DFT results

According to ωB97M-V//ωB97X-D3(BJ), gaseous SiH(SiH3)2 (name: hydridobis(silyl)silicon) has a proportion of Si 3p character in the vertically ionised molecular orbital of 82 %, a proportion of H 1s character in the vertically ionised molecular orbital of 10 %, a proportion of Si 3s character in the vertically ionised molecular orbital of 4 % and a root-mean-square radius of the orbital emptied on vertical ionisation of 1.8 angstrom.
According to ωB97M-V//ωB97X-D3(BJ), gaseous SiMe2(SH) (name: dimethyl(sulfanyl)silicon) has a proportion of Si 3p character in the vertically ionised molecular orbital of 52 %, a proportion of S 3p character in the vertically ionised molecular orbital of 16 %, a proportion of Si 3s character in the vertically ionised molecular orbital of 14 %, a proportion of H 1s character in the vertically ionised molecular orbital of 6 %, a proportion of C 2p character in the vertically ionised molecular orbital of 6 % and a root-mean-square radius of the orbital emptied on vertical ionisation of 1.9 angstrom.